First-principles data

We ran DFT-PBE on FeInO₃ (R32) (+1.5% uniaxial strain along [0001]) and found that its lattice parameter a is 5.320 Å, its unit cell dimension c is 14.49 Å, its density is 6.136 g/cm3, its average nearest-neighbor distance is 2.051 Å, its shortest Fe–neighbor distance in the first coordination shell is 1.992 Å and its distance from iron to the furthest atom in its first coordination sphere is 2.153 Å.

When MgCl₂ (Ibam) is calculated with DFT-HSE06, the computed electronic band gap is 6.36 eV. Measurements on MgCl2 (R-3m) find a band gap of 9.2 eV.